Task: estimate the optB88-vdW result for monoclinic LiCa₂La₃Co₃Cu₃ (C2, #5) (remark: doubtful: it includes the strain energy of another functional's geometry).
Answer: formation energy referenced to the Amm2 phases of CaLaCoCu and LiLaCoCu 13.45 meV/atom